Computed values

barium osmium iron oxide (BaOsFeO$_{6}$) in P312, No. 149, neutral Ar$_{i}$ center, 27-atom simulation cell; r2SCAN+rVV10; density of states N(E) averaged over approximately E$_{F}$ ± 0.4 eV: 0.328 states/eV per atom; DOS spin polarization near E$_{F}$: -35.36 %; total spin moment per cell: 9.955 μB; maximum local spin moment: 3.944 μB
V-Mo-Al compound V$_{4}$MoAl in P4/mmm, No. 123, Zn$_{Al}$ center, 1 in every 4 substituted; PET-OMAD-S (machine-learned potential); substitution energy: 0.46 eV
La2PdGe2 in C2/m, (010) surface, 6.6 Å film; rev-vdW-DF2; computed energy band gap: 0.00 eV
K2CuIrH6 in P-3m1, neutral Ir vacancy, 60-atom cell, from the pure elements; r2SCAN meta-GGA (remark: doubtful: the cell's symmetry or starting geometry may have kept it from a lower structure); formation energy: 5.31 eV
Rb$_{3}$Te$_{2}$Se in P3, No. 143; r2SCAN meta-GGA; volume: 45.4 Å3/atom
Au3Sn2Bi in P21/m; DFT (PBEsol); E$_{f}$: -0.11 eV per atom
cobalt antimonide (Co$_{2}$Sb$_{3}$) in R$\bar{3}$c, No. 167, (10$\bar{1}$1) surface, 10.5-Å-thick slab; HSE06 hybrid DFT (remark: doubtful: it includes the strain energy of another functional's geometry); surface energy γ: 1.33 J m-2
Sc-Pt-Ag compound Sc$_{3}$Pt$_{2}$Ag$_{3}$ in P31m, No. 157, neutral N$_{i}$ center, 24-atom simulation cell; MS1; density of states N(E) averaged over approximately E$_{F}$ ± 0.4 eV: 0.480 states/eV per atom
W-Cr compound WCr in Pm$\bar{3}$m, No. 221, (110) surface, 6.4-Å-thick slab; HSE12; E$_{vac}$ − E$_{F}$: 4.84 eV
Sn$_{2}$Ge$_{5}$Se$_{2}$Te$_{5}$ in Cm, No. 8, Sb$_{Se}$ center (next to 6 Ge), 1 in every 6 substituted; HSE06 hybrid DFT (remark: doubtful: it includes the strain energy of another functional's geometry); substitution energy: 0.97 eV
Sr3Ga2O6 in I4/mmm; SevenNet-l3i5 (machine-learned potential); lowest zone-center optical phonon frequency (negative if imaginary): 78.01 1/cm
TlCO2H, (001)-oriented slab, t ≈ 9 Å, outermost O atoms replaced with Se; DFT (PBEsol); ionization energy: 5.60 eV
beryllium copper bromide (BeCu$_{2}$Br$_{4}$) in I$\bar{4}$2m, No. 121, (100) surface, 11.2-Å-thick slab; SCAN+rVV10; computed energy band gap: 2.50 eV
AlIn$_{4}$P$_{4}$Sb (11$\bar{2}$0) surface in Cm, No. 8, 6.3-Å-thick slab; r2SCAN meta-GGA; nearest-neighbor distance averaged over all atoms: 2.509 angstrom; film thickness measured between the outermost atomic centers: 5.301 angstrom; shortest nearest-neighbor distance: 2.316 angstrom
Co-Ag-Cu compound Co$_{3}$AgCu$_{2}$ in P3m1, No. 156, (11$\bar{2}$0) surface, 7.7-Å-thick slab; PET-OMat-S (machine-learned potential); surface energy γ: 1.52 J m-2
In3Ga2PAs4 in Cm, (010) surface, 4.2 Å film; HSE06 hybrid DFT; ionization energy: 5.63 eV